{"compound": "Rh(111) surface under thermal ALD of Rh with [RhCl(PF3)2]2 and H2 supplied in turn", "system": "doses: 10 Pa for 2 s then 100 Pa for 10 s, with 5 s purges", "method": "a mean-field microkinetic model on rev-vdW-DF2 (worse than guessing on published processes)", "remark": "this model missed its lab check; self-limited growth", "net per-cycle Rh growth at 100 °C [atoms/nm²]": 0.33, "net per-cycle Rh growth at 200 °C [atoms/nm²]": 4.3, "net per-cycle Rh growth at 300 °C [atoms/nm²]": 7.5, "net per-cycle Rh growth at 400 °C [atoms/nm²]": 8.2}